Within r2SCAN + a Boltzmann size-effect model, ZrIr (Cmcm) ((110) top surface, current along [001], single crystal with fully diffuse surfaces) (remark: not checked against measurements; its bulk resistivity comes from a calculation that missed its lab check) is found to have a square-wire resistivity at 295 K (5 nm wide) of 47.8 μΩ cm, a square-wire resistivity at 295 K (10 nm wide) of 31.5 μΩ cm and a square-wire resistivity at 295 K (20 nm wide) of 22.9 μΩ cm. Within harmonic transition-state theory on r2SCAN+rVV10//rev-vdW-DF2, the reaction COH* → CO* + H* on Mo/N-terminated β-Mo2N(001) (remark: the same calculation in rev-vdW-DF2 missed its lab check on barriers) is found to have a log10 of the forward rate constant in s⁻¹ (200 °C) of 4.0, a log10 of the forward rate constant in s⁻¹ (300 °C) of 5.6, a log10 of the forward rate constant in s⁻¹ (400 °C) of 6.8 and a log10 of the backward rate constant in s⁻¹ (300 °C, per site at unit coverages) of -2.4. Within r2SCAN with spin–orbit coupling, YIr4B4 (P42/n) (r2SCAN structure) is found to have a mean Fermi velocity of 3.32 ×10⁵ m/s. An O atom (bonded to 2 In and 1 Ga; 3.41 Å from the defect) at interstitial H (charge +1; as a hydroxyl; nearest metals Zn at 2.6 Å, In at 2.7 Å, In at 2.8 Å, Ga at 3.2 Å and Ga at 3.2 Å) in low-density amorphous InGaZnO<sub>4</sub> (5.53 g/cm³) was studied in r2SCAN meta-GGA (remark: such values missed their lab check; a learned potential made the glass; includes a lasting rearrangement of the glass), where its quadrupole coupling C_Q of ¹⁷O equals 5.02 MHz and its field-gradient asymmetry η equals 0.37. Within rev-vdW-DF2, the band of the antisymmetric Si-O stretch of O bonded to two Si (one mode per cell) at the reacting site after the step O-H* + Si(nPr)(OMe)3 → O-Si(nPr)(OMe)2* + MeOH on OH-terminated α-cristobalite SiO<sub>2</sub>(101) with 4.9 single Si-OH groups per nm² (1.6 nm² cell) (remark: not checked against measurements; the product may have lower forms) is found to have an infrared intensity (per cell, field normal to the surface) of 190 km/mol. Within ωB97M-V//r2SCAN+rVV10, the reaction Hf(Me2amd)* + F* + H(Me2amd)(g) → Hf(Me2amd)2* + HF(g) (Me2amd = N,N'-dimethylacetamidinate) at a top Hf atom (originally bonded to 5 F and 1 O) on amorphous HfO<sub>2</sub> (6.7 F nm⁻²) (1.19 nm² cell) (remark: not checked against measurements; a state may be metastable; crowded by its periodic images; one patch of a glass that a learned potential made; the surface is metastable, as it has a lower form) is found to have a reaction energy of the ligand's uptake of 0.22 eV. RuO4 adsorbed on a full inhibitor layer of 3-hexyne (bound by hexyne → C6H9* + ½ H2; 2.7 per nm²), less one molecule per cell, on bare Cu(111) (1.48 nm² cell) was studied in rev-vdW-DF2//r2SCAN+rVV10 (remark: not checked against measurements), where its molecular adsorption energy (negative if bound) equals -2.44 eV. GaAs (space group F-43m) doped with 8.1×10²⁰ cm⁻³ Zn occupying 3.7% of the Ga sublattice (periodic array of neutral dopants, at the undoped r2SCAN lattice, no spin-orbit coupling) was studied in TASK on r2SCAN geometries (remark: not checked against measurements), where its energy of the conduction valley at L relative to the band edge (undoped host) equals 0.337 eV and its change on doping in the energy of the conduction valley at L relative to the band edge equals 0.004 eV.